We ran r2SCAN+U on Fe1 Ir1 O6 Ti1 in P-31c and found that its sizes of spin moments (with spin-orbit coupling, Fe) is 3.97 μB, its sizes of spin moments (with spin-orbit coupling, Ir) is 0.60 μB and its net spin moment (with spin-orbit coupling) is 3.22 μB per formula unit.
We ran r2SCAN+U on Ba1 Np2 O6 Sr1 in Cmmm and found that its sizes of spin moments (with spin-orbit coupling, Np) is 2.45 μB.
We ran r2SCAN on B1 Co6 Hf2 in P4/mmm and found that its sizes of spin moments (with spin-orbit coupling, Hf) is 0.19 μB and its net spin moment (with spin-orbit coupling) is 3.00 μB per formula unit.
When Al1 Li4 O6 Os1 in C2 is calculated with r2SCAN, the sizes of spin moments (with spin-orbit coupling, Os) is 1.34 μB.
When Hf4 Ti1 Zn5 in P4/mmm is calculated with r2SCAN, the sizes of spin moments (with spin-orbit coupling, Ti) is 0.37 μB.
We ran r2SCAN on F7 Pu1 Ti1 in P21 and found that its sizes of spin moments (with spin-orbit coupling, Pu) is 4.16 μB and its net spin moment (with spin-orbit coupling) is 4.85 μB per formula unit.
When Cr1 Mn2 S6 Tl3 in C2/m is calculated with r2SCAN, the sizes of spin moments (with spin-orbit coupling, Mn) is 3.84 μB, the sizes of spin moments (with spin-orbit coupling, Cr) is 2.83 μB and the net spin moment (with spin-orbit coupling) is 10.99 μB per formula unit.
We ran r2SCAN on Eu2 Gd1 O6 Os1 in R-3 and found that its sizes of spin moments (with spin-orbit coupling, Eu) is 6.45 μB, its sizes of spin moments (with spin-orbit coupling, Gd) is 6.80 μB, its sizes of spin moments (with spin-orbit coupling, Os) is 1.10 μB and its net spin moment (with spin-orbit coupling) is 18.01 μB per formula unit.
When Co2 Ir5 Ru2 in P-1 is calculated with r2SCAN, the sizes of spin moments (with spin-orbit coupling, Co) is 1.76 μB.
We ran r2SCAN on Co2 Sn1 Zn1 in P4/mmm and found that its sizes of spin moments (with spin-orbit coupling, Co) is 1.10 μB.
When Co1 Cu2 Pt9 in P4/mmm is calculated with r2SCAN, the sizes of spin moments (with spin-orbit coupling, Co) is 2.30 μB.
We ran r2SCAN+U on Ta3V(PO4)6 in P1 and found that its sizes of spin moments (with spin-orbit coupling, V) is 1.55 μB and its net spin moment (with spin-orbit coupling) is 2.00 μB per formula unit.
When CuHgH2F6 in P21/c is calculated with r2SCAN, the sizes of spin moments (with spin-orbit coupling, Cu) is 0.77 μB.
When O5 Pb2 Pu1 in C2/m is calculated with r2SCAN+U, the sizes of spin moments (with spin-orbit coupling, Pu) is 1.70 μB.
When Rb3BiPu2O9 in C2 is calculated with r2SCAN+U, the sizes of spin moments (with spin-orbit coupling, Pu) is 1.73 μB.
When Br6 Na1 Re1 Tl1 in P-31c is calculated with r2SCAN+rVV10, the sizes of spin moments (with spin-orbit coupling, Re) is 1.91 μB.